{"compound": "TiRhAgAl", "space_group": "I-4m2, no. 119", "method": "r2SCAN+rVV10", "mean density of states in a window of roughly ±0.2 eV centred on EF [states/eV per atom]": 0.794, "mean magnitude of the group velocity on the Fermi surface [10⁵ m/s]": 2.705}
{"compound": "Sn4C2TeSe", "space_group": "P-6m2, no. 187", "system": "at 3 GPa", "method": "PBEsol+D3(BJ)", "mean density of states in a window of roughly ±0.2 eV centred on EF [states/eV per atom]": 0.382}
{"compound": "Co4Pt5Zn", "space_group": "P4/mmm", "method": "DFT-LDA", "mean density of states in a window of roughly ±0.2 eV centred on EF [states/eV per atom]": 1.018, "spin polarization near EF [%]": -54.12, "arithmetic mean of the Voigt and Reuss shear moduli [GPa]": 119.3, "Young's modulus (Voigt–Reuss–Hill average) [GPa]": 310.9, "C11 [GPa]": 490.7, "C12 [GPa]": 125.0}
{"compound": "CoNiC2", "space_group": "Pm, no. 6", "method": "r2SCAN meta-GGA", "mean density of states in a window of roughly ±0.2 eV centred on EF [states/eV per atom]": 0.734, "mean magnitude of the group velocity on the Fermi surface [10⁵ m/s]": 2.513}
{"compound": "PtMn7", "space_group": "P-6m2, no. 187", "method": "r2SCAN meta-GGA", "mean density of states in a window of roughly ±0.2 eV centred on EF [states/eV per atom]": 1.173}
{"compound": "Si3Nb2C2N3", "space_group": "R3m, no. 160", "system": "at 16 GPa", "method": "GGA-PBEsol", "mean density of states in a window of roughly ±0.2 eV centred on EF [states/eV per atom]": 0.198}
{"compound": "Fe2CrCSn", "space_group": "P4/mmm, no. 123", "system": "(001) biaxial strain, ε∥ = +2%, ε⊥ = 0", "method": "GGA-PBEsol", "mean density of states in a window of roughly ±0.2 eV centred on EF [states/eV per atom]": 0.772, "spin polarization near EF [%]": -28.06, "largest on-site spin moment [Bohr magnetons]": 1.461, "orbital magnetic moment of the most magnetic element [Bohr magnetons]": 0.026, "energy difference ΔE with respect to the unstrained lattice [meV atom⁻¹]": 9.492, "average in-plane stress (σxx + σyy)/2 (tensile > 0) [GPa]": 7.619}
{"compound": "metallic lead (Pb)", "space_group": "Im-3m, no. 229", "system": "uniaxial [001] strain of -0.5%", "method": "MS2", "mean density of states in a window of roughly ±0.2 eV centred on EF [states/eV per atom]": 0.589, "mean magnitude of the group velocity on the Fermi surface [10⁵ m/s]": 13.35}
{"compound": "ZrTi3Si3Ge", "space_group": "Pm, no. 6", "system": "strained +1.8% in shear between [100] and [010]", "method": "HSEsol", "mean density of states in a window of roughly ±0.2 eV centred on EF [states/eV per atom]": 0.250}
{"compound": "NbRu2Li", "space_group": "Fm-3m, no. 225", "system": "lattice fixed to that of NbRu2Zn", "method": "r2SCAN-L", "mean density of states in a window of roughly ±0.2 eV centred on EF [states/eV per atom]": 0.883, "mean magnitude of the group velocity on the Fermi surface [10⁵ m/s]": 3.650}
{"compound": "Hf2Ti3N5", "space_group": "I4/mmm, no. 139", "method": "SCAN", "mean density of states in a window of roughly ±0.2 eV centred on EF [states/eV per atom]": 0.382}
{"compound": "HgSe", "space_group": "I4/mmm", "method": "HSE06 hybrid DFT", "mean density of states in a window of roughly ±0.2 eV centred on EF [states/eV per atom]": 0.364, "mean magnitude of the group velocity on the Fermi surface [10⁵ m/s]": 8.072}
{"compound": "AsTe2", "space_group": "P-3m1", "method": "HSE06 hybrid DFT", "remark": "doubtful: the k-mesh, or the interpolation on it, may be too coarse", "mean density of states in a window of roughly ±0.2 eV centred on EF [states/eV per atom]": 0.575, "mean magnitude of the group velocity on the Fermi surface [10⁵ m/s]": 10.33}
{"compound": "La3In2Ga", "space_group": "P-3m1", "system": "+0.8% biaxial strain in the (11-20) plane", "method": "DFT-LDA", "mean density of states in a window of roughly ±0.2 eV centred on EF [states/eV per atom]": 0.593}
{"compound": "CsCl-type cobalt monosilicide", "system": "uniaxial [001] strain of +0.8%", "method": "WC", "mean density of states in a window of roughly ±0.2 eV centred on EF [states/eV per atom]": 0.882, "mean magnitude of the group velocity on the Fermi surface [10⁵ m/s]": 2.507, "spin polarization near EF [%]": -55.86, "largest on-site spin moment [Bohr magnetons]": 0.499}
{"compound": "Sr2MnNbO6", "space_group": "Fm-3m", "method": "GGA-PBEsol", "mean density of states in a window of roughly ±0.2 eV centred on EF [states/eV per atom]": 0.207, "spin polarization near EF [%]": -92.41, "largest on-site spin moment [Bohr magnetons]": 1.954}